post-perovskite magnesium metagermanate, biaxial ε∥ = -2%, (010) plane | rMS-RPBEl | energy relative to the unstrained cell: 12.30 meV/atom | mean in-plane stress, positive in tension: -9.575 GPa
SrPb2O2I2 in C2/m, biaxial ε∥ = +3%, (001) plane | rVV10 | energy relative to the unstrained cell: 9.535 meV/atom | mean in-plane stress, positive in tension: 1.722 GPa
Be5STe4 in R3m, +2% biaxial strain in the (10-10) plane, other dimensions held | DFT (r2SCAN) | energy relative to the unstrained cell: 8.011 meV/atom | mean in-plane stress, positive in tension: 2.921 GPa
CsRbAl2S4 in C2, uniaxially strained by -1% along [010] | MS0 | energy relative to the unstrained cell: 0.226 meV/atom | uniaxial stress, positive in tension: -0.195 GPa
stannite copper zinc germanium sulfide in I-42m, (001) biaxial strain, ε∥ = -1.5%, ε⊥ = 0 | DFT (PBEsol) | energy relative to the unstrained cell: 4.959 meV/atom | mean in-plane stress, positive in tension: -3.015 GPa
palladium selenite in P21/m, (001) biaxial strain, ε∥ = -2.4%, ε⊥ = 0 | rVV10 (remark: doubtful: it relaxed to a cell whose proportions differ from the given one's by over 8%) | energy relative to the unstrained cell: 4.455 meV/atom | mean in-plane stress, positive in tension: -2.083 GPa
chalcopyrite magnesium germanium phosphide, biaxial ε∥ = -1%, (100) plane | r2SCAN+D3(BJ)-ATM | energy relative to the unstrained cell: 1.464 meV/atom | mean in-plane stress, positive in tension: -1.086 GPa
4H-silicon carbide, uniaxially strained by +1.6% along [11-20] | GFN1-xTB (tight binding) | energy relative to the unstrained cell: 3.112 meV/atom | uniaxial stress, positive in tension: 5.493 GPa